Simulation summary

Formula	Theory	Remark	Thermochemical threshold energy at 0 K [eV]
gas-phase ion-pair formation e⁻ + RuMe2 → RuMe⁺ + CH3⁻ + e⁻	r²SCAN-D4//ωB97X-D3(BJ)	not checked against measurements; a ground state's spin is unsure	9.89
F⁻ + GeH⁺ ion-pair channel of gas-phase GeHF under electron impact	B2GP-PLYP-D3(BJ)//ωB97X-D3(BJ)	not checked against measurements	9.64
process e⁻ + WO(OH)2 → WO(OH)⁻ + OH (DEA, gas phase)	PBE0-D3(BJ)//ωB97X-D3(BJ)	not checked against measurements; a ground state's spin is unsure	3.83
gas-phase EI fragmentation pathway CHFBrI + e⁻ → CHBrI + F⁺ + 2e⁻	PBE0-D3(BJ)//ωB97X-D3(BJ)	-	21.83
Cl⁻ + CCl2I⁺ ion-pair channel of gas-phase CCl3I under electron impact	PBE0-D3(BJ)//ωB97X-D3(BJ)	not checked against measurements	7.07
the gas-phase ion-pair formation e⁻ + Sc(SiH3)Cl2 → ScCl2⁺ + SiH3⁻ + e⁻	CCSD(T)//ωB97X-D3(BJ)	not checked against measurements	8.23
process e⁻ + ReO(NH2) → ReO⁻ + NH2 (DEA, gas phase)	CCSD(T)//ωB97X-D3(BJ)	not checked against measurements; some of this molecule's thresholds have a large triples correction	2.56
the gas-phase dissociative electron attachment e⁻ + Mo(CF3)Cl5 → MoCl5⁻ + CF3	ωB97M-V//ωB97X-D3(BJ)	not checked against measurements	-4.12